Calculated properties

When CaNi5Sn3 (Cmcm) is calculated with r2SCAN, the Fermi-level DOS projected onto Ca 3d orbitals (per eV per Ca atom) is 0.28, the Fermi-level DOS projected onto Ni 3d orbitals (per eV per Ni atom) is 0.64, the Fermi-level DOS projected onto Sn 5s orbitals (per eV per Sn atom) is 0.051 and the Fermi-level DOS projected onto Sn 5p orbitals (per eV per Sn atom) is 0.42.
When YNi4Al8 (I4/mmm) is calculated with r2SCAN, the Fermi-level DOS projected onto Y 4d orbitals (per eV per Y atom) is 0.56, the Fermi-level DOS projected onto Ni 3d orbitals (per eV per Ni atom) is 0.44 and the Fermi-level DOS projected onto Al 3p orbitals (per eV per Al atom) is 0.19.
When Ta6C5 (C2/m) is calculated with r2SCAN, the Fermi-level DOS projected onto Ta 5d orbitals (per eV per Ta atom) is 0.43 and the Fermi-level DOS projected onto C 2p orbitals (per eV per C atom) is 0.12.
We ran r2SCAN on La4Au5Zn3 (Pm) and found that its Fermi-level DOS projected onto La 5d orbitals (per eV per La atom) is 1.04, its Fermi-level DOS projected onto La 4f orbitals (per eV per La atom) is 0.15, its Fermi-level DOS projected onto Au 5d orbitals (per eV per Au atom) is 0.052 and its Fermi-level DOS projected onto Zn 3d orbitals (per eV per Zn atom) is 0.006.
When RhCuZn2 (I4/mmm) is calculated with r2SCAN, the Fermi-level DOS projected onto Rh 4d orbitals (per eV per Rh atom) is 0.35, the Fermi-level DOS projected onto Cu 3d orbitals (per eV per Cu atom) is 0.058 and the Fermi-level DOS projected onto Zn 3d orbitals (per eV per Zn atom) is 0.009.
When TaAu (P4/nmm) is calculated with r2SCAN, the Fermi-level DOS projected onto Ta 5d orbitals (per eV per Ta atom) is 0.94 and the Fermi-level DOS projected onto Au 5d orbitals (per eV per Au atom) is 0.11.
We ran r2SCAN on La2Fe9Al (Cmmm) and found that its Fermi-level DOS projected onto La 5d orbitals (per eV per La atom) is 0.55, its Fermi-level DOS projected onto La 4f orbitals (per eV per La atom) is 0.073, its Fermi-level DOS projected onto Fe 3d orbitals (per eV per Fe atom) is 0.79 and its Fermi-level DOS projected onto Al 3p orbitals (per eV per Al atom) is 0.34.
When Sc3Ti4 (P6_3/m) is calculated with r2SCAN, the Fermi-level DOS projected onto Sc 3d orbitals (per eV per Sc atom) is 0.67 and the Fermi-level DOS projected onto Ti 3d orbitals (per eV per Ti atom) is 0.88.